Computed values

## HfZr2Se6 (R-3)
PBE0@PBE results
theoretical lowest direct band-gap energy E$_{dir}$: 2.427 eV

## ScGe$_{2}$SbS$_{5}$ (P3m1)
r2SCAN results
theoretical lowest direct band-gap energy E$_{dir}$: 0.918 eV